Calculations on CuAgZnBr4 (P1) (P1 order with 67% unlike pairs) with r²SCANh (remark: doubtful: it includes the strain energy of another functional's geometry) yield a total energy with respect to the P222-ordered phase of 14.06 meV atom⁻¹.
With HSE06+D3(BJ), we obtain for C34H24Te2 (C2/c) a me* of 1.30 mₑ.
Calculations on Cs2AuBi (Cmcm) with HSE06 yield a calculated smallest direct gap of 1.296 eV.
With SevenNet-l3i5 (machine-learned potential), we obtain for Be2CuScTe4 (I-42m) (on the lattice of Be2CuGaTe4) a Voigt–Reuss–Hill shear modulus of 15.55 GPa, a Hill Young's modulus EH of 42.85 GPa, a C11 of 70.46 GPa, a C12 of 51.24 GPa, a C13 of 52.40 GPa and a C33 of 72.31 GPa.